Calculated properties

Within r²SCAN, KLa2InO5(110) surface (I4/mcm) is found to have a surface energy of 0.91 J/m².
Within r²SCAN, the (0001) surface of ThZr2 (P6/mmm) is found to have a surface energy of 1.62 J/m².
NaSr2Th2Os6Si6 (I4/mmm) was studied in r²SCAN, where its bulk modulus equals 59 GPa.
LiHg10Zn6RuO18 (P1) was studied in HSE, where its calculated least direct gap equals 2.17 eV.
Ti2OsIr2Ge2(110) surface (I-42d) was studied in r²SCAN, where its surface energy equals 2.02 J/m².
NaAlSi2N4 (Pc) was studied in r²SCAN, where its energy of formation equals -1.22 eV per atom.
Within r2SCAN+rVV10, La31YCTe23 (P1) is found to have an energy of formation of -1.47 eV per atom.
Rh3Ge2 (P-3m1) was studied in r²SCAN, where its bulk modulus equals 192 GPa.
NiMoN2 (P6_3/mmc) was studied in r²SCAN, where its largest atomic moment equals 1.37 μB, its magnetisation equals 0.00 T, its size of the spin polarisation at Fermi level equals 0.00 % and its lead of parallel spins over the best other order equals -114 meV per magnetic atom.
LiNdCl4 (I41/a) was studied in r2SCAN+rVV10 (remark: 4f moments left out), where its net moment equals 0.00 μB per atom.
Within r²SCAN, Sc2TaC2Br (P-3m1) is found to have an elongation of the equilibrium shape of 1, a share of the equilibrium shape on its main form of face of 60 %, a formation energy of a 5 nm particle of -0.941 eV per atom and a sphericity of the equilibrium shape of 0.68.
Within r2SCAN+rVV10, GeNb2Te4 (P2_1/c) is found to have a density of 6.90 g/cm³, an energy above competing phases of -27 meV/atom and a cohesive energy of 4.50 eV/atom.